DFT results

- lead nickel tungsten oxide (Pb₂NiWO₆) (space group #225), under uniaxial strain of +2% in the [001] direction, other dimensions fixed: PBEsol maximum local spin moment 1.591 μB, strain energy Es 3.060 meV/atom, uniaxial stress (+ tensile, − compressive) 4.277 GPa
- yttrium aluminum oxide (YAlO₃) (space group #167), initially R3̄c: PBE calculated band gap 5.07 eV
- CoCu (space group P63/mmc), +0.5% biaxial strain in the (0001) plane: MEAM (force field) volume 11.7 Å³/atom
- GeF₂ (space group #62), (001) plane strained biaxially by -0.75%: PBE0@PBE calculated lowest direct bandgap 6.321 eV
- rhombohedral LaFeO₃ (space group #167), pressurized to 6 GPa: PBEsol (V − V0)/V0 -3.131 %
- Hf2N (space group P42/mnm), at 4 GPa: r²SCAN volume 15.0 Å³/atom
- zirconium titanium selenide (Zr₂TiSe₆), isolated sheet: LDA vacuum work function 5.48 eV
- rubidium potassium iron oxide (Rb₄KFe₃O₆) (space group #122): r²SCAN net magnetic moment μ 0.21 μ_B/atom
- BiBr3, sheet: HSE06 calculated band gap 3.78 eV
- gallium sulfide (GaS), isolated sheet: PET-MAD-S 1.6 (machine-learned potential) (remark: without LO-TO splitting) highest optical phonon frequency at Γ 365 cm^-1
- tantalum niobium vanadium nitride (TaNb₂V₂N₅) (space group #160), pressurized to 4 GPa: revTPSS DOS near EF (about ±0.2 eV) 0.612 states/eV per atom
- TaTiRu3Co3 (space group P4mm), -2% biaxial strain in the (001) plane: PBEsol volume 12.5 Å³/atom